Within r²SCAN shifted to the HSE06 gap, Sr3Cu2Fe2O5Se2 [I4/mmm, tetragonal] is found to have a calculated absorption onset relative to the band gap of 0.21 eV, an optical absorption edge at 10 μm⁻¹ (direct transitions only) of 3.45 eV, a direct-transition absorption coefficient α(589 nm) of 0.79 per μm and an ideal PCE at 0.5 μm absorber thickness (direct transitions only) of 18.1 %.
Within DFT-r2SCAN, Sc2O2Te [P63/mmc] is found to have a N(EF) of 0.017 per eV per atom.
Within DFT-r2SCAN, Zr10Bi7 [P-31m] is found to have a shear modulus of 43.3 GPa, a Young's modulus E of 114 GPa, a Poisson's ratio of 0.32, a mass per unit volume of 9.75 g/cm³, a B of 103 GPa and a Ranganathan–Ostoja-Starzewski anisotropy index of 0.28.
BaRhAl6 [P4/mmm] was studied in DFT-r2SCAN, where its Ba 5d partial density of states at the Fermi level per eV per Ba atom equals 0.45, its Rh 4d partial density of states at the Fermi level per eV per Rh atom equals 0.30 and its Al 3p partial density of states at the Fermi level per eV per Al atom equals 0.31.
TiSe2 [P63mc, hexagonal] was studied in r²SCAN+rVV10, where its Ti 3d partial density of states at the Fermi level per eV per Ti atom equals 0.43 and its Se 4p partial density of states at the Fermi level per eV per Se atom equals 0.067.
La2Zn2Al [Cmmm] was studied in DFT-r2SCAN, where its dNN(Zn–Zn) equals 2.67 angstrom, its closest Zn–Al contact distance equals 2.77 angstrom and its closest La–Zn contact distance equals 3.20 angstrom.
Within r²SCAN+U, SnVF4 [C2/c, monoclinic] is found to have a Bader volume averaged over Sn sites of 20.8 Å^3, a Bader volume averaged over V sites of 10.8 Å^3 and a Bader volume averaged over F sites of 14.0 Å^3.
Within DFT-r2SCAN, LaBi3Ti3O12 [Pc, monoclinic] is found to have a B of 90.1 GPa.